formula; space group; case; method; remark; result
P on the Mo site at the (103)[010] symmetric tilt grain boundary in C11b MoSi2; -; most compressed Mo substitutional site, solute coverage 1/0.99 nm⁻²; r2SCAN; not checked against measurements; bulk-to-segregation-site energy difference for the solute, substitutional in bulk MoSi2 as reference (negative = exothermic segregation) -0.78 eV
single Cl adatom on bare rutile TiO2(110); -; -; r2SCAN+rVV10; "not checked against measurements; may depend on the cell and k-mesh; depends on the slab's thickness"; energy of adsorption from the free atom (negative for stable adsorption) -0.890 eV
hydroxylated ZnO(10-10) (wurtzite) with 3.0 terminal OH, 3.0 bridging OH and 3.0 H2O per square nanometre; -; reaction O-H* + BCl3 → O-BCl2* + HCl (first ligand exchange), surface cell area 1.34 nm²; ωB97M-V//r2SCAN+rVV10; not checked against measurements; reaction energy ΔE, separated reactants → separated products, at the most favorable site found -1.45 eV
hydroxylated monoclinic ZrO2(001), with 7.5 bridging OH per nm²; -; "surface O atom (bonded to H and 2 Zr, and to Zr of the adsorbate; level with the adsorbate-free surface's top heavy atom) beside the adsorbed product of the step O-H* + ZrCp(NMe2)3 → O-Zr(C5H5)(NMe2)2* + HNMe2, coverage 0.93 per nm²"; HSE06 ΔSCF on r2SCAN+rVV10 geometries; "its lab check passed, but had no case like this; the product may have lower forms"; "O 1s binding energy (referenced to the vacuum level of the adsorbate-free surface, calibrated to one measured line) 537.02 eV; O 1s BE shift from the substrate signal 1.97 eV"
vacant O site near the amorphous HfO2/monolayer MoS2 interface; -; site in the amorphous HfO2 film, 3.0 Å off interface 2, CN = 4 (Hf); HSE06+D3(BJ); "one site in one model; shallow levels aren't counted; a nearby site is lower; a lower state of another sort isn't counted; a lower structure may be missing"; lowest-energy charge state throughout the monolayer MoS2 gap 2 e
m-HfO2; -; complex formed by a Ca-on-Hf substitution and a Ta-on-Hf substitution (Ca_Hf–Ta_Hf), charge 0, spin 1/2, about C1 symmetry, nucleus: Hf with 7 O at 2.03 to 2.23 Å, 3.2 Å from the atom with the most spin; DD-PBE0 on HSE06 geometries; this charge is never the stable one; spin-up minus spin-down electron count in the atom's Voronoi cell -0.003 electrons
wurtzite AlN; P6_3mc, No. 186; complex formed by a S-on-N substitution and an Al vacancy (S_N–V_Al), energetically preferred configuration in each charge state; HSE06; not checked against measurements; "lowest principal value of the force dipole tensor at defect charge q = -1, Fermi level at the top of the valence band (positive when it dilates the crystal) 8.4 eV; elastic dipole P_mid (intermediate eigenvalue, positive for outward expansion of the crystal), charge -1, EF = VBM 16.3 eV; largest principal value of the elastic dipole tensor in charge state -1 with the Fermi level at the VBM (positive for lattice expansion) 20.3 eV"
InAlP2; P-4m2; Zn on In's site; r2SCAN with HSE06 band edges; this method missed its lab check; "highest stable charge q 0.00 e; lowest charge state that is stable -1 e"
OH⁻-induced rupture of the Si–Si bond in the model SiGe cluster Si(OH)3-Si(SiH3)(GeH3)2 in water; -; 3 additional explicit water molecules, 1 M etchant, associative mechanism; ωB97M-V/C-PCM//B3LYP-D4; "this method missed its lab check; the change with temperature is unreliable"; log₁₀(k_TST/s⁻¹) per bond (80 °C, [etchant] = 1 M) 5.5
the gas-phase protolysis InF3 + CH3OH → In(CH3O)F2 + HF; -; -; ωB97X-D3(BJ); -; reaction entropy ΔSr (298 K, 1 bar) -5.2 J/(mol K)
bare MgO(100); -; one impact of a neutral 25 eV H atom, incident along the normal, on a line that passes 1.09 Å from O at the top and 1.11 Å from Mg at the top, slab at 0 K, depths below the host's highest atom, negative above it; r2SCAN molecular dynamics; "the slab is thin for this impact; one trajectory, not a mean"; projectile depth position (t = 34.1 fs) 13.37 Å
reaction CH3OH* → CH3* + OH* on Ir(211) precovered with 1.6 hfac per nm²; -; 1.82 nm² cell, hfac: hexafluoroacetylacetonate; harmonic transition-state theory on RPBE//rev-vdW-DF2; any barrier to entering the layer is left out; log10 of the reactive sticking coefficient at 300 °C, neglecting site blocking by the layer -10.9
OsAl; Pm-3m; free-standing 1.21 nm diameter [110] nanowire, 36 atoms per repeat, as Al18Os18, 300 K, current along the wire; PBEsol + non-self-consistent spin-orbit coupling on rescaled r2SCAN geometries; "not checked against measurements; functionals differ widely on its moments; run without spin, though it may be magnetic"; "conductance in the ballistic limit 5.44 G₀; conductance per unit cross-section in the ballistic limit 0.369 ×10¹⁵ S/m²; area-normalized ballistic conductance relative to bulk 0.295; conductivity relative to bulk at the same constant relaxation time 0.0795"
gas-phase reaction PtF6 + HBr → PtBrF5 + HF; -; -; CCSD(T)//ωB97X-D3(BJ); "the same calculation in ωB97M-V missed its lab check on activation energies; strong spin-orbit coupling is left out; its basis overbinds saddles with such heavy atoms, so the barrier is probably too low"; TS enthalpy at 298 K vs. separated reactants (triplet path, step 2 of 2) -73.7 kJ mol⁻¹
β-Si3N4; P63/m; interstitial Pt, neutral, 1e20 defects/cm³, averaged over directions; PBEsol (partly with r2SCAN force constants) + T-matrix and Boltzmann transport; "the same calculation in r2SCAN missed its lab check; may not be converged in the phonon mesh; the change in the bonds probably reaches beyond the atoms calculated; this method makes the pure crystal's conductivity far too high"; "phononic thermal conductivity kph at 200 K 105 W/(m·K); phononic thermal conductivity kph at 400 K 64.6 W/(m·K); phononic thermal conductivity kph at 600 K 45.5 W/(m·K)"
clean GaN(10-10), with one Al atom in the nearest like top site that isn't bonded to the site; -; "reaction Ga(CH3)3(g) → Ga(CH3)2* + CH3* (dissociative adsorption; Ga(CH3)2 goes to the N atom and CH3 to the Ga atom) at two bonded surface atoms (bare Ga and bare N), 1.32 nm² cell"; r2SCAN+rVV10; "this method missed its lab check on barriers; no saddle was found; the barrier from the intact adsorbed state is unknown"; activation energy from the start of the reaction path 0.00 eV